PBEsol run on ScLa2Y in P4/mmm finished: wavenumber of the lowest-lying optical phonon at the Brillouin zone centre (negative if imaginary) = -40.12 1/cm
r²SCAN run on Sn₃S₂Te in P3̄m1, trigonal finished: wavenumber of the lowest-lying optical phonon at the Brillouin zone centre (negative if imaginary) = -79.90 1/cm
HSE06 run on SnO₂ in Pbca, orthorhombic, (001) biaxial strain, ε = +1.5% finished: wavenumber of the lowest-lying optical phonon at the Brillouin zone centre (negative if imaginary) = 50.73 1/cm
PBEsol run on NbTa₅N₆ in Imm2, orthorhombic finished: wavenumber of the lowest-lying optical phonon at the Brillouin zone centre (negative if imaginary) = 150.1 1/cm, electron-phonon coupling constant λ = 0.117, electron mean free path (EMFP) at 300 K = 31.86 nm